Calculated properties

Compound; System; Functional; Remark; Result
Y-substituted anatase TiO2 with 4 Y on the Ti sublattice and 2 vacancies on the O sublattice per 8 f.u.; lowest arrangement found, stress-free, space group C2/c; r²SCAN+rVV10; "not checked against measurements; the anatase cell is probably only metastable; the anatase cell is partly reconstructed"; "ECN of Y 5.9; maximum displacement d_max of Y from its ideal site 1.36 Å; maximum displacement d_max of O from its ideal site 1.63 Å"
Y,F-codoped t-Hf0.5Zr0.5O2 (P42/nmc) with 6.25% Y on the cation sublattice and 3.12% F on the anion sublattice; stress-free, one quasi-random Hf15Zr15Y2O62F2 cell; r²SCAN+rVV10; -; "effective coordination number (ECN) of Y 7.6; average length of bonds to Y 2.298 Å; effective coordination number (ECN) of Hf 6.4; average length of bonds to Hf 2.130 Å; effective coordination number (ECN) of Zr 6.8; average length of bonds to Zr 2.158 Å"
Y-substituted Pbca Hf0.5Zr0.5O2 (antipolar orthorhombic), Y/(all cations) = 6.25%, compensating O vacancy site fraction = 1.56%; clamped to the polar phase's (111) plane at +2% biaxial strain, in its own lowest orientation, one quasi-random Hf15Zr15Y2O63 cell; r²SCAN+rVV10; -; "effective coordination number (ECN) of Y 6.4; average length of bonds to Y 2.278 Å; effective coordination number (ECN) of Hf 6.7; average length of bonds to Hf 2.145 Å; effective coordination number (ECN) of Zr 6.6; average length of bonds to Zr 2.158 Å"
(Y, Al) co-substituted perovskite SrTiO3 (4 Y on Sr sites and 4 Al on Ti sites per 8 formula units); one quasi-random cell, stress-free, space group P1; r²SCAN+rVV10; not checked against measurements; "ECN of Y 8.3; maximum displacement d_max of Y from its ideal site 0.26 Å; mean Ti–X distance (X = bonded atom) 1.945 Å; d_min of Ti bonds 1.899 Å; ECN of Ti 6; maximum displacement d_max of Ti from its ideal site 0.03 Å"
HfO2 (polar orthorhombic, No. 29) doped with Y and Nb on 12.5% and 12.5% of the cation sites respectively; stress-free, one quasi-random Hf24Y4Nb4O64 cell; r²SCAN+rVV10; -; "effective coordination number (ECN) of Y 6.7; average length of bonds to Y 2.254 Å; effective coordination number (ECN) of Hf 6.7; average length of bonds to Hf 2.132 Å; effective coordination number (ECN) of Nb 6.3; average length of bonds to Nb 2.037 Å"
Y-doped polar orthorhombic ZrO2 (Pca2₁) with Y on 6.25% of cation sites and charge-compensating vacancies on 1.56% of O sites; (001) film at +3% biaxial strain, one quasi-random Zr30Y2O63 cell; r²SCAN+rVV10; -; "effective coordination number (ECN) of Y 6.3; average length of bonds to Y 2.286 Å; effective coordination number (ECN) of Zr 6.3; average length of bonds to Zr 2.152 Å; effective coordination number (ECN) of O 3.2; average length of bonds to O 2.159 Å"
charge-compensated La/Y co-doped polar orthorhombic Hf0.5Zr0.5O2 (Pca2_1) with La on 3.12% and Y on 3.12% of cation sites and vacancies on 1.56% of O sites; stress-free, one quasi-random Hf15Zr15LaYO63 cell; r²SCAN+rVV10; -; "effective coordination number (ECN) of Y 6.8; average length of bonds to Y 2.267 Å; effective coordination number (ECN) of O 3.4; average length of bonds to O 2.141 Å"
antipolar orthorhombic (Pbca) ZrO2 with Y on 6.25% of the cation sites, Ce on 3.12% of the cation sites and compensating vacancies on 1.56% of the O sites; stress-free, one quasi-random Zr29Y2CeO63 cell; r²SCAN+rVV10; -; "effective coordination number (ECN) of Y 6.7; average length of bonds to Y 2.280 Å; effective coordination number (ECN) of Zr 6.7; average length of bonds to Zr 2.146 Å; effective coordination number (ECN) of Ce 6.8; average length of bonds to Ce 2.285 Å"
antipolar orthorhombic (Pbca) Hf0.5Zr0.5O2 with Y on 6.25% of cation sites, compensating vacancies on 1.56% and uncompensated vacancies on 3.12% of O sites; stress-free, one quasi-random Hf15Zr15Y2O61 cell; r²SCAN+rVV10; -; "effective coordination number (ECN) of Y 5.9; average length of bonds to Y 2.250 Å; effective coordination number (ECN) of Hf 6.6; average length of bonds to Hf 2.130 Å; effective coordination number (ECN) of Zr 6.4; average length of bonds to Zr 2.141 Å"
Y-substituted HfO2 in the tetragonal P42/nmc structure (12.5% of cation sites, filled layer by layer in adjacent planes normal to the polar phase's c axis) with charge-balancing vacancies on 3.12% of the O sublattice; stress-free, Hf28Y4O62 cell; r²SCAN+rVV10; the tetragonal cell is distorted, and is tetragonal only on average; "effective coordination number (ECN) of Y 7.2; average length of bonds to Y 2.312 Å; effective coordination number (ECN) of Hf 6.6; average length of bonds to Hf 2.133 Å; effective coordination number (ECN) of O 3.4; average length of bonds to O 2.150 Å"
tetragonal (P42/nmc) ZrO2 with Y on 12.5% of the cation sites and Nb on 12.5% of the cation sites; stress-free, one quasi-random Zr24Y4Nb4O64 cell; r²SCAN+rVV10; -; "effective coordination number (ECN) of Y 7.8; average length of bonds to Y 2.313 Å; effective coordination number (ECN) of Zr 6.7; average length of bonds to Zr 2.156 Å; effective coordination number (ECN) of Nb 4.3; average length of bonds to Nb 1.914 Å"
HfO2 in the tetragonal P42/nmc structure with Y replacing 6.25% of the cations, charge-balanced by vacancies on 1.56% of the O sites; clamped to the polar phase's (111) plane at -3% biaxial strain, in its own lowest orientation, one quasi-random Hf30Y2O63 cell; r²SCAN+rVV10; the tetragonal cell is distorted, and is tetragonal only on average; "effective coordination number (ECN) of Y 7.2; average length of bonds to Y 2.303 Å; effective coordination number (ECN) of Hf 6.3; average length of bonds to Hf 2.117 Å; effective coordination number (ECN) of O 3.3; average length of bonds to O 2.128 Å"
charge-compensated Y/Ti co-doped polar orthorhombic HfO2 (Pca2_1) with Y on 6.25% and Ti on 3.12% of cation sites and vacancies on 1.56% of O sites; stress-free, one quasi-random Hf29Y2TiO63 cell; r²SCAN+rVV10; -; "effective coordination number (ECN) of Y 6.8; average length of bonds to Y 2.266 Å; effective coordination number (ECN) of Hf 6.7; average length of bonds to Hf 2.129 Å; effective coordination number (ECN) of Ti 5.7; average length of bonds to Ti 1.987 Å"
yttrium and tantalum co-doped HfO2, monoclinic P21/c polymorph, 6.25% and 6.25% of cation sites respectively; clamped to the polar phase's (001) plane at -2% biaxial strain, in its own lowest orientation, one quasi-random Hf28Y2Ta2O64 cell; r²SCAN+rVV10; -; "effective coordination number (ECN) of Y 6.7; average length of bonds to Y 2.222 Å; effective coordination number (ECN) of Hf 6.6; average length of bonds to Hf 2.108 Å; effective coordination number (ECN) of Ta 6.5; average length of bonds to Ta 2.027 Å"
charge-compensated Y/Ga co-doped polar orthorhombic Hf0.5Zr0.5O2 (Pca2_1) with Y on 6.25% and Ga on 6.25% of cation sites and vacancies on 3.12% of O sites; stress-free, one quasi-random Hf14Zr14Y2Ga2O62 cell; r²SCAN+rVV10; -; "effective coordination number (ECN) of Y 6.6; average length of bonds to Y 2.271 Å; effective coordination number (ECN) of Hf 6.6; average length of bonds to Hf 2.126 Å; effective coordination number (ECN) of Zr 6.5; average length of bonds to Zr 2.136 Å"
P21/c-phase ZrO2 with 6.25% of cation sites Y, 3.12% of cation sites Ti and 1.56% of O sites vacant to compensate charge; stress-free, one quasi-random Zr29Y2TiO63 cell; r²SCAN+rVV10; -; "effective coordination number (ECN) of Y 6.7; average length of bonds to Y 2.261 Å; effective coordination number (ECN) of Zr 6.6; average length of bonds to Zr 2.140 Å; effective coordination number (ECN) of Ti 5.3; average length of bonds to Ti 1.967 Å"
charge-compensated Y/Sc co-doped polar orthorhombic ZrO2 (Pca2_1) with Y on 3.12% and Sc on 3.12% of cation sites and vacancies on 1.56% of O sites; stress-free, one quasi-random Zr30YScO63 cell; r²SCAN+rVV10; -; "effective coordination number (ECN) of Y 6.8; average length of bonds to Y 2.266 Å; effective coordination number (ECN) of Zr 6.7; average length of bonds to Zr 2.144 Å; effective coordination number (ECN) of Sc 5.8; average length of bonds to Sc 2.117 Å"
Y-doped polar orthorhombic (Pca2_1) ZrO2 with Y on 6.25% of cation sites, compensating vacancies on 1.56% and uncompensated vacancies on 1.56% of the O sites; stress-free, one quasi-random Zr30Y2O62 cell; r²SCAN+rVV10; -; "effective coordination number (ECN) of Y 6.4; average length of bonds to Y 2.259 Å; effective coordination number (ECN) of Zr 6.5; average length of bonds to Zr 2.143 Å; effective coordination number (ECN) of O 3.4; average length of bonds to O 2.147 Å"
rutile TiO2 with 1 Y for Ti and 1 Cl for O in 8 formula units; lowest arrangement found, stress-free, space group Cm; r²SCAN+rVV10; "not checked against measurements; its symmetry isn't settled"; "ECN of Y 5.9; maximum displacement d_max of Y from its ideal site 0.14 Å; maximum displacement d_max of O from its ideal site 0.33 Å; maximum displacement d_max of Cl from its ideal site 0.05 Å"
Y+Ta co-substituted HfO2 with the tetragonal P42/nmc structure (cation-site fractions: 12.5% Y, 12.5% Ta); stress-free, one quasi-random Hf24Y4Ta4O64 cell; r²SCAN+rVV10; the tetragonal cell is distorted, and is tetragonal only on average; "effective coordination number (ECN) of Y 7.8; average length of bonds to Y 2.313 Å; effective coordination number (ECN) of Hf 6.8; average length of bonds to Hf 2.142 Å; effective coordination number (ECN) of Ta 5.0; average length of bonds to Ta 1.957 Å"
charge-compensated Y/Si co-doped polar orthorhombic ZrO2 (Pca2_1) with Y on 6.25% and Si on 3.12% of cation sites and vacancies on 1.56% of O sites; stress-free, one quasi-random Zr29Y2SiO63 cell; r²SCAN+rVV10; -; "effective coordination number (ECN) of Y 6.7; average length of bonds to Y 2.265 Å; effective coordination number (ECN) of Zr 6.5; average length of bonds to Zr 2.139 Å; effective coordination number (ECN) of Si 4.0; average length of bonds to Si 1.679 Å"
ZrO2 (polar orthorhombic, No. 29) doped with Y and Ta on 6.25% and 6.25% of the cation sites respectively; clamped to the polar phase's (001) plane at +2% biaxial strain, in its own lowest orientation, one quasi-random Zr28Y2Ta2O64 cell; r²SCAN+rVV10; -; "effective coordination number (ECN) of Y 6.7; average length of bonds to Y 2.276 Å; effective coordination number (ECN) of Zr 6.6; average length of bonds to Zr 2.153 Å; effective coordination number (ECN) of Ta 6.2; average length of bonds to Ta 2.040 Å"
anatase TiO2 co-doped with 2 Y and 1 W on Ti sites per 8 formula units; lowest arrangement found, stress-free, space group P1; r²SCAN+rVV10; "not checked against measurements; the anatase cell is partly reconstructed"; "ECN of Y 6.6; maximum displacement d_max of Y from its ideal site 0.76 Å; mean W–X distance (X = bonded atom) 1.850 Å; d_min of W bonds 1.811 Å; ECN of W 4.9; maximum displacement d_max of W from its ideal site 0.80 Å"
yttrium and niobium co-doped HfO2, monoclinic P21/c polymorph, 6.25% and 6.25% of cation sites respectively; clamped to the polar phase's (001) plane at -2% biaxial strain, in its own lowest orientation, one quasi-random Hf28Y2Nb2O64 cell; r²SCAN+rVV10; -; "effective coordination number (ECN) of Y 6.7; average length of bonds to Y 2.223 Å; effective coordination number (ECN) of Hf 6.6; average length of bonds to Hf 2.108 Å; effective coordination number (ECN) of Nb 6.3; average length of bonds to Nb 2.025 Å"